formula; symmetry; case; theory; remark; result
ZrTi5N6; C2/m; +1% uniaxial strain along [100]; DFT-PBEsol; -; "density of states within about 0.4 eV of the Fermi energy 0.411 states/eV per atom; energy relative to the unstrained structure 1.239 meV atom⁻¹; uniaxial normal stress (compression negative) 4.165 GPa"
hexagonal Zn3LaC2; P6/mmm, no. 191; -; DFT-PBE; -; "lattice constant a 5.424 Å; c 3.305 Å; mass density 7.079 g/cc; nearest-neighbor distance averaged over all atoms 2.419 Å"
tetragonal V2O2Te; I41md, no. 109; -; DFT-r2SCAN; -; total magnetic moment per atom 0.64 μ_B/atom
BiAs3Se3Te3; -; two-dimensional structure; DFT-PBEsol; -; electron band mass 0.09 m₀
monoclinic Zn2Hg3S3Se2; Cm, no. 8; -; PET-OMat-S (machine-learned potential); -; atomic volume 25.4 Å³/atom
tetragonal Zr2BiKO6; P4/mmm, no. 123; -; SCAN; doubtful: it includes the strain energy of another functional's geometry; formation energy -2.79 eV per atom
tetragonal ordered AuI0.5Br0.5; I41md, no. 109; -; SevenNet-0+D3(BJ) (machine-learned potential); -; atomic volume 31.0 Å³/atom
CuAu-type In0.5Ga0.5As; -; -; DFT-PBE; -; atomic volume 26.6 Å³/atom